First-principles data

| formula | space group | system | functional | result |
|---|---|---|---|---|
| Al2NiGd | Cmcm | (130) slab | r2SCAN meta-GGA | r2SCAN NH3* dissociation barrier 0.86 eV; energy barrier for dissociating gaseous NH3 on the surface (r²SCAN) 0.00 eV; r2SCAN final-state (FS) energy of NH3 split into neighbouring adsorbates -1.92 eV; NH3 dissociation TS energy (r2SCAN) -0.15 eV; adsorption energy of the undissociated NH3 molecule with the r²SCAN meta-GGA -1.01 eV |
| AlMgBO4 | Pnma | - | r2SCAN meta-GGA | net magnetic moment μ 0.00 μB/atom |